Computed values

tetragonal Ni2Si2Sr in I4/mmm, neutral Si-on-Ni antisite (Si_Ni), 25-atom cell by r2SCAN meta-GGA → average nearest-neighbor outward relaxation at the defect site 0.137 angstrom, largest atomic shift in the host crystal 0.292 angstrom
trigonal Hf3S4Se2 in P31m, neutral vacancy on the S sublattice (V_S) (site 1 of 2), 27-atom cell by r²SCAN+D3(BJ) → average nearest-neighbor outward relaxation at the defect site 0.329 angstrom, largest atomic shift in the host crystal 0.334 angstrom
monoclinic Bi2Cl2MgMnS4 in C2/m, neutral vacancy on the Bi sublattice (V_Bi), 30-atom cell by r2SCAN meta-GGA (remark: not the ground state) → average nearest-neighbor outward relaxation at the defect site 0.120 angstrom, largest atomic shift in the host crystal 0.324 angstrom
La2Ir3CoSi4 in P-4m2, neutral Si-on-Ir antisite (site 1 of 3), 30-atom cell by r2SCAN meta-GGA → average nearest-neighbor outward relaxation at the defect site 0.035 angstrom, largest atomic shift in the host crystal 0.039 angstrom
monoclinic Co4Ni8Y in C2/m, neutral Co-on-Ni antisite (Co_Ni) (10-fold site), 26-atom cell by DFT (PBEsol) → average nearest-neighbor outward relaxation at the defect site -0.007 angstrom, largest atomic shift in the host crystal 0.025 angstrom
cubic BiF6Fr2Rb in Fm-3m, neutral Rb-on-Fr antisite (Rb_Fr), 40-atom cell by r2SCAN meta-GGA (remark: doubtful: the cell's symmetry or starting geometry may have kept it from a lower structure) → average nearest-neighbor outward relaxation at the defect site -0.071 angstrom, largest atomic shift in the host crystal 0.071 angstrom
trigonal Mo3S6Se2V in P3m1, neutral vacancy on the S sublattice (v_S) (site 3 of 6), 36-atom cell by r²SCAN+D3(BJ) → average nearest-neighbor outward relaxation at the defect site 0.015 angstrom, largest atomic shift in the host crystal 0.084 angstrom
Ag2TcI6 in R-3, neutral Ag vacancy, 36-atom cell by r²SCAN+rVV10 → average nearest-neighbor outward relaxation at the defect site -0.044 angstrom, largest atomic shift in the host crystal 0.111 angstrom